DFT results

According to HSE06+D3(BJ), monoclinic CuF₃ (No. 12) (-0.8% biaxial strain in the (001) plane) has a largest local spin magnetic moment μ_spin of 1.286 μ_B, an energy relative to the unstrained structure of 0.815 meV per atom and an average in-plane normal stress (+ tensile, − compressive) of -1.342 GPa.
At the r²SCAN level, LuOsH6 (R-3m) (remark: doubtful: the result may have an error that comes from the set-up or the analysis) shows a largest local spin magnetic moment μ_spin of 0.405 μ_B.